formula	space group	case	functional	remark	result
La2Te5	Cmcm	-	r²SCAN+D3(BJ)	-	density of states within about 0.4 eV of the Fermi level 0.215 states/eV per atom
NbB	I4_1/amd	-	HSE12s	-	density of states within about 0.4 eV of the Fermi level 0.228 states/eV per atom
TaW3S4Se4	Cm	-	HSE06+D3(BJ)	-	density of states within about 0.4 eV of the Fermi level 0.188 states/eV per atom
YPdAs	P4/nmm	He_{i} (q = 0), simulation box of 24 atoms	DFT-PBEsol	-	density of states within about 0.4 eV of the Fermi level 0.172 states/eV per atom
Pt3ZrTeSe7	P3m1	-	r²SCAN+D3(BJ)+SOC	doubtful: the average over energy may be far from the value at the Fermi level itself, and can even change the other way	density of states within about 0.4 eV of the Fermi level 0.230 states/eV per atom
Pd3NiSi4	Pm	Va_{Pd} (q = 0) (site 3 of 3), simulation box of 32 atoms	rev-vdW-DF2	-	density of states within about 0.4 eV of the Fermi level 0.293 states/eV per atom
Y6GaSn2	P-62m	Ga_{Sn} (q = 0), simulation box of 27 atoms	SOGGA11	-	density of states within about 0.4 eV of the Fermi level 1.305 states/eV per atom
WC-type MoP	-	F_{P}, x_F = 5.56%	hybrid DFT (HSE06)	-	density of states within about 0.4 eV of the Fermi level 0.327 states/eV per atom
Sc6As2PSb3	C2/m	-	hybrid DFT (HSE06)	-	density of states within about 0.4 eV of the Fermi level 0.135 states/eV per atom; highest zone-centre vibration of the computed cell 282.9 cm⁻¹
ordered SnS0.75Se0.75Te0.5	Pm	Sn_{Te} (q = 0) (site 2 of 2), simulation box of 24 atoms	DFT (r2SCAN)	-	density of states within about 0.4 eV of the Fermi level 0.221 states/eV per atom
YHf5In8	P4/mbm	distant pair	DFT-PBEsol	-	density of states within about 0.4 eV of the Fermi level 0.642 states/eV per atom
Ge2SnTe4	P-1	-	DFT-PBEsol	-	density of states within about 0.4 eV of the Fermi level 0.399 states/eV per atom
Ni6Ge2Si	P-62m	-	HSEsol	-	density of states within about 0.4 eV of the Fermi level 0.236 states/eV per atom
Ca5Bi3	P63/mcm	neutral Ca-on-Bi antisite, 32-atom cell	DFT (LDA)	-	density of states within about 0.4 eV of the Fermi level 0.422 states/eV per atom
Sc5SbTe5	P-1	Va_{Te} (q = 0) (site 1 of 3), simulation box of 33 atoms	DFT (r2SCAN)	-	density of states within about 0.4 eV of the Fermi level 0.581 states/eV per atom
Ta3B2	P4/mbm	Nb_{Ta} (12-fold site), sublattice concentration 1/24	hybrid DFT (HSE06)	-	density of states within about 0.4 eV of the Fermi level 0.222 states/eV per atom